Within BEEF-vdW, Al$_{3}$GaN$_{4}$ (Pmn2$_{1}$) is found to have a V/N of 10.9 Å³/atom.
Within DFT-LDA, AlAs$_{4}$BGa$_{2}$ (P3m1) is found to have a V/N of 20.0 Å³/atom.